AlCdCuS3 in Cm ((001) plane strained biaxially by +2%) was studied in DFT-HSE06, where its distance from cadmium to the furthest atom in its first coordination sphere equals 2.598 Å and its perpendicular strain ε⊥ along the (001) normal equals -2.167 %.

Within DFT-r2SCAN, CuPdAsO in P4/nmm is found to have a lowest optical phonon frequency at Γ (imaginary shown as negative) of 30.72 cm-1.